first transition state in the aqueous cleavage of the Si-H bond of Si(CH3)3-H (a cluster model of hydrogen-rich SiC or SiCO) by water, 3 further explicit waters, in pure water, direct path with no adduct; at this point: Si-O forms and Si-H breaks by ωB97M-V/SMD//B3LYP-D4 → Wiberg bond index (WBI) for the Si-H bond to the departing group 0.14, partial charge on the central Si from IAO population analysis 1.50 e, leaving-hydrogen IAO charge -0.66 e, Wiberg bond order (WBO) of the forming silicon–oxygen bond 0.50